DFT results

r²SCAN run on (100) tetragonal yttrium palladium germanide Y2PdGe2 surface (P4/mbm), film 6.8 angstroms in thickness finished: surface energy = 1.30 J m⁻²
PET-OMat-S (machine-learned potential) run on orthorhombic CaCu2In intermetallic (Pmma), (001) face, film 14.3 angstroms in thickness finished: surface energy = 0.56 J m⁻²
GGA-PBEsol run on Ti2PdN (R-3m), (11-20) surface, 8.8 Å film finished: surface energy = 2.24 J m⁻²
revTPSS run on (010) orthorhombic AsRhS surface (Pca2_1), film 17.3 angstroms in thickness (remark: doubtful: it includes the strain energy of another functional's geometry) finished: surface energy = 1.60 J m⁻²
MACE-MPA-0 (machine-learned potential) run on (100) tetragonal titanium cobalt germanide TiCo4Ge6 surface (I-42m), film 9.1 angstroms in thickness finished: surface energy = 1.60 J m⁻²
SevenNet-l3i5 (machine-learned potential) run on (110) tetragonal indium telluride In3Te surface (P4/mmm), film 8.3 angstroms in thickness finished: surface energy = 0.19 J m⁻²
LDA run on (100) tetragonal yttrium aluminum oxide Y4Al2O surface (I4/mmm), film 9.1 angstroms in thickness (remark: doubtful: it includes the strain energy of another functional's geometry) finished: surface energy = 1.26 J m⁻²
MACE-MPA-0 (machine-learned potential) run on (110) cubic lithium magnesium nitride LiMgN surface (F-43m), film 5.3 angstroms in thickness finished: surface energy = 1.29 J m⁻²
SOGGA run on hexagonal YPtSn intermetallic (P-62m), (10-10) face, film 6.4 angstroms in thickness (remark: doubtful: it includes the strain energy of another functional's geometry) finished: surface energy = 1.55 J m⁻²
r²SCAN run on (10-10) hexagonal ytterbium gold antimonide YbAuSb surface (P6_3mc), film 12.1 angstroms in thickness finished: surface energy = 0.93 J m⁻²
MACE-MPA-0 (machine-learned potential) run on (11-20) trigonal sodium thallium chromium chloride NaTl2CrCl6 surface (P-3m1), film 6.9 angstroms in thickness finished: surface energy = 0.07 J m⁻²
r²SCAN run on (100) tetragonal titanium palladium antimonide Ti5PdSb2 surface (I4/mcm), film 10.4 angstroms in thickness finished: surface energy = 1.49 J m⁻²
r²SCAN run on (001) NaCl-type BiGd surface, film 12.6 angstroms in thickness (remark: doubtful: it includes the strain energy of another functional's geometry) finished: surface energy = 0.52 J m⁻²
N12 run on (110) orthorhombic nickel zirconium germanide Ni2Zr2Ge3 surface (Cmcm), film 7.6 angstroms in thickness (remark: doubtful: it includes the strain energy of another functional's geometry) finished: surface energy = 2.07 J m⁻²
GGA-PBEsol run on (010) orthorhombic niobium cobalt phosphide NbCoP surface (Pnma), film 3.6 angstroms in thickness finished: surface energy = 2.76 J m⁻²
PET-OMat-S (machine-learned potential) run on tetragonal Sc2RuCo intermetallic (P4/mmm), (110) face, film 6.6 angstroms in thickness finished: surface energy = 1.74 J m⁻²
AM05 run on trigonal Ba5Sr2Au2 intermetallic (P-3m1), (11-20) face, film 6.7 angstroms in thickness (remark: doubtful: it includes the strain energy of another functional's geometry) finished: surface energy = 0.53 J m⁻²
HSE run on (100) monoclinic vanadium oxide V2O3 surface (C2/m), film 14.9 angstroms in thickness (remark: doubtful: it includes the strain energy of another functional's geometry) finished: surface energy = 1.39 J m⁻²
GGA-PBEsol run on tetragonal NiCu intermetallic (I4_1/amd), (001) face, film 5.2 angstroms in thickness finished: surface energy = 2.34 J m⁻²
r²SCAN run on (010) orthorhombic cesium sodium fluoride CsNa2F3 surface (Immm), film 11.4 angstroms in thickness finished: surface energy = 0.34 J m⁻²
HSE run on (110) CaCl2-type O2Pt surface, film 15.9 angstroms in thickness (remark: doubtful: it includes the strain energy of another functional's geometry) finished: surface energy = 1.74 J m⁻²
HSE run on tetragonal Ti4CuBi2 intermetallic (I4/mcm), (101) face, film 10.9 angstroms in thickness (remark: doubtful: it includes the strain energy of another functional's geometry) finished: surface energy = 1.40 J m⁻²
SevenNet-0 (machine-learned potential) run on AlB2 (P6/mmm), (11-20) surface, 9.0 Å film finished: surface energy = 1.43 J m⁻²
LDA run on (110) orthorhombic cadmium mercury telluride CdHg2Te3 surface (F222), film 7.5 angstroms in thickness (remark: doubtful: it includes the strain energy of another functional's geometry) finished: surface energy = 0.31 J m⁻²